orthorhombic dinickel germanide / PBE / density: 8.762 g/cm³ / mean distance to the nearest neighbour: 2.392 Å / lattice constant a: 5.160 Å / lattice constant b: 3.833 Å / lattice constant c: 7.282 Å / mean distance from the Ni site to its 13 nearest neighbours: 2.626 Å
zincblende aluminum antimonide, -1.5% biaxial strain in the (001) plane / LDA / density: 4.356 g/cm³ / mean distance to the nearest neighbour: 2.641 Å / shortest distance from Sb to its first shell of neighbours: 2.641 Å / longest distance from Sb to its first shell of neighbours: 2.641 Å / strain normal to the (001) plane: 1.504 % [experimental value: unstrained AlSb (F-43m): density = 4.26 g/cm³ (300 K)]
HfTi$_{2}$Si$_{3}$ (Cmmm, orthorhombic), at 4 GPa / PBEsol / longest distance from Ti to its first shell of neighbours: 2.805 Å / change in volume: -2.774 %
hafnium(IV) nitride (Hf$_{3}$N$_{4}$) (I$\bar{4}$3d, cubic) / PET-OMat-S (machine-learned potential) / formation energy: -1.6 eV per atom
NaLiClBr (R3m, rhombohedral) / MACE-MPA-0 (machine-learned potential) / volume: 22 Å³ per atom
In$_{6}$Se$_{5}$S (Cm, monoclinic) / rev-vdW-DF2 (remark: doubtful: the gap is so narrow that the bands may be inverted) / mean electron effective mass: 0.05 electron masses
BaCd$_{4}$La (F$\bar{4}$3m, cubic), -0.75% uniaxial strain along [001] / PBEsol / density: 7.553 g/cm³ / mean distance to the nearest neighbour: 3.196 Å / shortest distance from La to its first shell of neighbours: 3.549 Å / longest distance from La to its first shell of neighbours: 3.728 Å / mean transverse strain: 0.214 %
Ga4N2PAs (P3m1), +0.75% uniaxial strain along [0001] / r2SCAN / density of states within about 0.2 eV of the Fermi level: 0.065 states/eV per atom